Mn-Hg-Pb compound Mn₄HgPb [P-6m2], (10-10) in-plane biaxial strain of +1.2% by GGA-PBEsol => magnetic moment per atom 0.03 μ_B/atom